DFT (r2SCAN) predicts that SnLa₁₂Ge₄S₂₈ (P1) has an elastic stiffness C24 of -0.5 GPa, an elastic stiffness C25 of 0.1 GPa, an elastic stiffness C26 of 0.1 GPa, an elastic stiffness C34 of -2.0 GPa, an elastic stiffness C35 of 0.0 GPa and an elastic stiffness C36 of 1.5 GPa.

DFT (r2SCAN) predicts that Ni₁₆Zr₃Pr₅As₁₂ (P-62m) has a volume of 16 Å³/atom.

DFT (r2SCAN) gives AgCa₂Si (P2₁/m) an optical absorption per unit volume of a small spherical particle in water between 400 and 700 nm of 24 μm²/μm³ and an optical absorption per unit volume of a small spherical particle in water between 700 and 1350 nm of 5.0 μm²/μm³.

hybrid DFT (HSE06) gives Re₂NiEu₄O₁₂ (R3m) a max abs(m) in Eu atomic spheres of 6.80 μB, a max abs(m) in Ni atomic spheres of 1.67 μB and a max abs(m) in Re atomic spheres of 0.18 μB.

r2SCAN+rVV10 predicts that RhAuBr₄ (C2/c) has a nearest-neighbour Au–Br distance of 2.40 Å and a nearest-neighbour Rh–Br distance of 2.49 Å.

DFT (r2SCAN) gives Mn₂Mo (P6₃/mmc) a zz component of the Mo electric-field-gradient tensor in its principal axis system of 4.43 ×10²¹ V/m², a (Vxx − Vyy)/Vzz at the Mo site of 0.64, a modulus of the molybdenum nuclear quadrupole coupling e²Qq/h of 2.36 MHz and a highest ν_NQR(Mo) of 0.662 MHz.

DFT (r2SCAN) predicts that Sn₃Rh₆LaSi (P-6m2) has a zz component of the Si electric-field-gradient tensor in its principal axis system of 0.96 ×10²¹ V/m² and a (Vxx − Vyy)/Vzz at the Si site of 0.00.

DFT (r2SCAN) predicts that In₄MgSc₂Y (R-3m) has a nearest-neighbour Sc–In distance of 3.05 Å, a nearest-neighbour Mg–In distance of 3.10 Å and a nearest-neighbour Y–In distance of 3.14 Å.

DFT (r2SCAN) predicts that Al2SiO5 (Pnnm) has a valence-band separation Ev1 − Ev2 of 0.05 eV.

r2SCAN+rVV10 predicts that SrCa2Te3 (Immm) has a nearest-neighbour Ca–Te distance of 3.17 Å and a nearest-neighbour Sr–Te distance of 3.24 Å.

DFT (r2SCAN) gives PaCrS₄ (C2/c) an electron effective mass mn* (density of states) of 3.5 m_e, an effective density of states for electrons at T = 300 K of 1.6e+20 per cm³, an energy separation to the next conduction band of the same spin of 0.00 eV, a ΔE from CBM to opposite-spin CBM of 0.15 eV, an effective mass of a hole (m*h) of 2.2 m_e and a mh* (DOS) of 2.2 m_e.

r2SCAN+rVV10 predicts that CaKRb₂Cl₅ (Immm) has a valence-band separation Ev1 − Ev2 of 0.00 eV.